{"formula": "Rb2LiBi", "sg": "Cmcm, no. 63", "case": "ε_biax = +1% in the (001) plane", "xc": "r²SCAN", "remark": "without LO-TO splitting", "top zone-centre optical mode [1/cm]": 408}
{"formula": "Ga5Al2P3Sb4", "sg": "R3m, no. 160", "case": "at 3 GPa", "xc": "PET-OMAD-S+D3(BJ) (machine-learned potential)", "remark": "without LO-TO splitting", "top zone-centre optical mode [1/cm]": 455}
{"formula": "CsRbK2Au2Sb2", "sg": "Pm, no. 6", "xc": "r²SCAN", "remark": "without LO-TO splitting", "top zone-centre optical mode [1/cm]": 175}
{"formula": "Cu2InAlSe4", "sg": "I-4, no. 82", "case": "biaxially strained by +1.5% in the (001) plane, cell otherwise fixed", "xc": "GGA-PBEsol", "remark": "without LO-TO splitting", "top zone-centre optical mode [1/cm]": 325}
{"formula": "KAgSe", "sg": "P4/nmm", "xc": "GGA-PBEsol", "remark": "without LO-TO splitting", "top zone-centre optical mode [1/cm]": 149}
{"formula": "SrPdSi3", "sg": "I4mm", "xc": "PET-OMAD-S (machine-learned potential)", "remark": "without LO-TO splitting", "top zone-centre optical mode [1/cm]": 363}
{"formula": "KSrSCl", "sg": "R3m, no. 160", "xc": "GGA-PBEsol", "remark": "without LO-TO splitting", "top zone-centre optical mode [1/cm]": 221}
{"formula": "HgMg5S3Se3", "sg": "P3m1, no. 156", "xc": "r²SCAN", "remark": "without LO-TO splitting", "top zone-centre optical mode [1/cm]": 387}